First-principles data

Crystal, Symmetry, Case, Theory, Remark, Result
Pt₃Ag₂, "I4/mmm, no. 139", -, GAM, -, calculated E_gap 0.00 eV
ordered Cd₀.₄Zn₀.₆S, "Cm, no. 8", "neutral V_{S} (site 2 of 5), 30-atom supercell", DFT (LDA), -, calculated largest energy gap near the Fermi level 1.607 eV; calculated HOMO-LUMO energy gap ΔE_HL 1.607 eV
Hf5Te4, I4/m, -, r²SCAN+rVV10+SOC, -, DOS within ~0.4 eV of E_F 0.554 states/eV per atom
In₂GaAl₃P₆, "P3m1, no. 156", "Pb_{In} (site 1 of 2), substitution level 1/6", DFT-r2SCAN, doubtful, cell spin magnetic moment 0.125 μB; largest atomic spin magnetic moment 0.017 μB